Computed values

| formula | space group | functional | result |
|---|---|---|---|
| cesium potassium cobalt chloride Cs₂KCoCl₆ | Immm, orthorhombic | HSE | calculated least direct gap 2.34 eV |
| In3AlSb4 | P-43m | HSE | calculated least direct gap 0.84 eV; calculated band gap with spin-orbit coupling 0.60 eV; calculated least direct gap with spin-orbit coupling 0.60 eV |
| Ag₂Mg₂SeO₆ | C2/m, monoclinic | HSE | calculated least direct gap 2.58 eV; calculated band gap with spin-orbit coupling 2.34 eV |
| Na4RuH6 | R-3c | HSE | calculated least direct gap 3.45 eV; calculated band gap with spin-orbit coupling 3.35 eV |